Calculated properties

Task: estimate the HSE result for a nearest-neighbor H_i–Hf_Si pair in alpha-quartz O2Si [P3_221, no. 154] (total magnetization (μB): 1 for q = 0, 0 for q = -1, metastable minimum for q = -1) (remark: one charge is never the lowest (negative U); such energies were too low in their lab check).
Answer: vertical emission energy for radiative capture of an electron by the defect in charge state 0 1.30 eV, optical ionization energy (vertical) for electron detrapping from charge -1 5.36 eV, vertical emission energy for recombination of a valence band hole with the defect in charge state -1 2.46 eV and vertical excitation energy from the VBM to the defect level, initial charge state 0 6.53 eV

Task: estimate the ωB97X-D3(BJ) result for an intermediate minimum on the potential energy surface for the gas-phase ligand exchange TaI5 + Al(CH3)3 → Ta(CH3)I4 + Al(CH3)2I (spin multiplicity 1, containing both the breaking and the forming bonds).
Answer: Ta–I distance (bond broken in the reaction) 2.85 Å, Ta-I Mayer bond order (bond broken by the reaction) 0.74, Al–C distance (bond broken in the reaction) 2.12 Å, Al-C Mayer bond order (bond broken by the reaction) 0.53, d(Ta–C) for the bond formed by the reaction 2.38 Å and Mayer bond order (MBO) of the Ta–C bond created during the reaction 0.68

Task: estimate the r2SCAN-D4/SMD//B3LYP-D4 result for the aqueous cleavage of the Si-N bond of Si(CH3)(NH2)2-NHSiH3 (a cluster model of SiCN) by F⁻ (3 further explicit waters, etchant at 1 mol/L, associative path) (remark: this method missed its lab check).
Answer: Gibbs free energy of association of the separated reactants into the reactant complex at 25 °C 18.2 kJ/mol, Gibbs free energy of the first transition state (Si-F bond formation) relative to the separated reactants at 25 °C 64.9 kJ/mol, ΔG(INT1, adduct) at 25 °C relative to separated reactants 48.6 kJ/mol, TS2 free energy referenced to the free reactants (H-transfer step, T = 25 °C) 73.4 kJ/mol, G(INT2, adduct) − G(separated reactants) at 25 °C 71.5 kJ/mol and G_rel of the product complex (25 °C, reference: infinitely separated reactants) 47.2 kJ/mol

Q: What does ωB97M(2)//PBE0-D3(BJ) give for the gas-phase reaction Ge(OiPr)2 → GeH(OiPr) + Me2CO (remark: not checked against measurements; the saddle lies below the separated products)?
A: The ΔH^‡(298 K), single step is 135.5 kJ/mol.